Calculated properties

an extra Y atom in amorphous LaAlO3, charge +2, mean over cells' lowest sites
functional: r²SCAN
remark: this method missed its lab check; a learned potential made the glass; charge or spin leaves the guest in some cells
distance from Y to its nearest atom: 2.16 Å

an extra Y atom in amorphous In2O3, charge +3, mean over cells' lowest sites
functional: r²SCAN
remark: this method missed its lab check; a learned potential made the glass
distance from Y to its nearest atom: 2.23 Å